Computed values

Calculations on orthorhombic CmFe2AsN (Cmcm) with r²SCAN yield a principal EFG component Vzz at the Fe site of -2.14 ×10²¹ V/m², an iron electric field gradient (EFG) asymmetry parameter of 0.63, a principal EFG component Vzz at the As site of 1.09 ×10²¹ V/m², an arsenic electric field gradient (EFG) asymmetry parameter of 0.91, a size of the As NMR quadrupolar coupling CQ of 8.23 MHz and a highest zero-field quadrupole resonance frequency of the As nuclei of 4.65 MHz.
With r²SCAN, we obtain for tetragonal TiHfBa2N4 (P4mm) a V/N of 16.9 A^3/atom.
Calculations on cubic La6Si2ON (Fm-3m) with r²SCAN yield a real permittivity ε′ at 633 nm of 2.1 and an imaginary dielectric function ε2(633 nm) of 15.
With r²SCAN, we obtain for rhombohedral Mg9La2Ba (R-3m) a width of the energy range where the principal components of Re ε differ in sign of 0.00 eV and an average interband contribution to Im(ε) in the 800–2500 nm range of 42.
With r²SCAN, we obtain for rhombohedral Zn2Ni15Sr2 (R-3m) an occupation n_3d per Ni atom of 8.9, a mean energy of the filled nickel 3d states measured from the Fermi level of -1.94 eV, an occupation n_3d per Zn atom of 10 and a mean energy of the filled zinc 3d states measured from the Fermi level of -7.55 eV.
Calculations on trigonal Ac2O2Se (P-3m1) with r2SCAN+SOC yield a spin splitting ΔEVB of 0.00 meV, a VB spin-splitting coefficient α of 0.00 eV Å, a conduction-band spin splitting Δc of 0.00 meV and a conduction-band spin-splitting coefficient α of 0.00 eV Å.
With r²SCAN, we obtain for orthorhombic InCuNi14 (Amm2) a ΔEf of 0.05 eV per atom.
With r2SCAN+rVV10, we obtain for RbCdI3·H2O (Cc) an energy above the convex hull of 11 meV atom⁻¹, a crystal binding energy relative to isolated atoms of 2.85 eV per atom, a calculated density of 4.21 g/cm3 and a ΔHf (incl. SOC) of -1.086 eV per atom. Experiment gives it a density of 3.9 g/cm³ (single crystal, measured density).
With r²SCAN, we obtain for tetragonal Cu2AgSbSe4 (I-42m) a real permittivity ε′ at 633 nm of 7.8 and an imaginary dielectric function ε2(633 nm) of 6.3.
With r2SCAN+rVV10, we obtain for NaGeI3 (P21/m) an energy above the convex hull of 36 meV atom⁻¹, a crystal binding energy relative to isolated atoms of 2.65 eV per atom, a calculated density of 4.51 g/cm3 and a ΔHf (incl. SOC) of -0.723 eV per atom.
Calculations on Ca3Sn13 (Amm2) with r²SCAN yield a free-carrier plasma frequency of 4.10 eV, a √⟨v_F²⟩ of 6.57 ×10⁵ m/s, a ρ0 × λ of 21.2 ×10⁻¹⁶ Ω m², a lowest plasma frequency ωp of 3.46 eV, a maximum plasma energy ħω_p of 4.95 eV and a ρ × λ (best axis) of 15.8 ×10⁻¹⁶ Ω m².
Calculations on orthorhombic ThCrS3 (Pnma) with r²SCAN yield a mean Cr Bader volume of 11.1 Å3, a mean Th Bader volume of 20.0 Å3 and a mean S Bader volume of 24.3 Å3.